Calculated properties

DFT (LDA) run on tantalum vanadium carbide (Ta2VC2) [R-3m, #166] (remark: doubtful: it includes the strain energy of another functional's geometry) finished: formation energy = -0.63 eV per atom
LAK run on hafnium tungsten vanadium silicide (HfWV2Si4) [Pm, #6] (remark: doubtful: it includes the strain energy of another functional's geometry) finished: formation energy = -0.31 eV per atom
PET-OMAD-S+D3(BJ) (machine-learned potential) run on Al6P4SbAs [Cm, #8] finished: formation energy = -0.39 eV per atom
PET-MAD-S 1.6 (machine-learned potential) run on ordered Ga0.5Al0.5BN2 [P1, #1], P1-ordered, unlike-pair fraction 54% finished: formation energy = -0.96 eV per atom
MS2 run on InGaAlP3 [Imm2] (remark: doubtful: it includes the strain energy of another functional's geometry) finished: formation energy = -0.46 eV per atom
DFT (PBEsol) run on ordered BaZr0.75Ti0.25O3 [P4/mmm, #123] finished: formation energy = -3.33 eV per atom
SevenNet-0 (machine-learned potential) run on TiPtSe2Te2 [Pm, #6] (remark: doubtful: it includes the strain energy of another functional's geometry) finished: formation energy = -0.63 eV per atom
SevenNet-0 (machine-learned potential) run on ordered NiGe0.5Si0.5 [P21/m, #11] finished: formation energy = -0.40 eV per atom
MACE-MPA-0 (machine-learned potential) run on GaYSb2 [P3m1] finished: formation energy = -0.28 eV per atom
PET-MAD-S 1.6+D3(BJ) (machine-learned potential) run on InVN2Cl2 [Cm] finished: formation energy = -0.78 eV per atom
DFT (PBE) run on niobium molybdenum oxide (NbMoO4) [Pmn21, #31] finished: formation energy = -2.21 eV per atom
DFT (PBE) run on intermetallic Tb3Mn8Sn4 [P63mc, #186] finished: formation energy = -0.16 eV per atom